Simulation summary

HgS4SiSr [No. 40]; r2SCAN+rVV10; hole eff. mass (b direction) 0.34 m_e; c-axis hole effective mass 0.95 m_e; effective hole mass parallel to a 2.8 m_e
FO2V [No. 144]; r2SCAN meta-GGA; hole effective mass in the ab plane 4.0 m_e; c-axis hole effective mass 24 m_e